Calculated properties

SnSb2Se5 (space group P1) by r²SCAN and r²SCAN+rVV10 => refractive indices for light polarised (at θ = 61° from z and φ = 116° from x) 2.347, refractive indices for light polarised (at θ = 86° from z and φ = −152° from x) 2.626, refractive indices for light polarised (at θ = 29° from z and φ = −55° from x) 2.899
Ag2CdSnS4 (space group Pc) by r²SCAN and r²SCAN+rVV10 => refractive indices for light polarised (along b) 2.554, refractive indices for light polarised (along z) 2.558, refractive indices for light polarised (along a) 2.595
potassium nonahydridorhenate (space group P-62m) by r2SCAN => refractive indices for light polarised (across c) 1.641, refractive indices for light polarised (along c) 1.637
SrLaMgNbO6 (space group I-4) by r2SCAN => refractive indices for light polarised (across c) 2.083, refractive indices for light polarised (along c) 2.126
ordered Mg0.5Hg0.5S (space group Pmc2_1) by r2SCAN => refractive indices for light polarised (along a) 2.369, refractive indices for light polarised (along b) 2.307, refractive indices for light polarised (along c) 2.348
LiNdTi2O6 (space group Pmc2_1) by r2SCAN => refractive indices for light polarised (along a) 2.285, refractive indices for light polarised (along b) 2.309, refractive indices for light polarised (along c) 2.216
gallium(III) sulfide (space group Imm2) by r2SCAN => refractive indices for light polarised (along a) 2.350, refractive indices for light polarised (along b) 2.361, refractive indices for light polarised (along c) 2.306
Ca4Sb2S (space group I-42d) by r²SCAN and r²SCAN+rVV10 => refractive indices for light polarised (across c) 2.821, refractive indices for light polarised (along c) 2.886